Ca₄Mg₂Pd₅AuAs₈ (space group P-42m, tetragonal), pair in the far arrangement
functional: HSE12
electronic DOS in a window of about ±0.4 eV centered on the Fermi energy: 0.288 states/eV per atom